Simulation summary

PBEsol+SOC gives a neutral U vacancy in UPdCu₄ (F4̄3m, #216) (supercell of 24 atoms) (remark: doubtful: the moment doesn't fit the electron count, so bands are partly filled on this k-mesh) a cell spin magnetic moment of 3.568 Bohr magnetons, a highest spin magnetic moment among all atomic sites of 1.107 Bohr magnetons and a max. abs. orbital moment on a single atom of 2.038 Bohr magnetons.

MACE-MPA-0 (machine-learned potential) predicts that a B substitutional on Si in stannite Cu₂ZnSiTe₄ (I4̄2m, #121) (substituted fraction x = 1/4) has a substitution energy E_sub of 1.12 eV.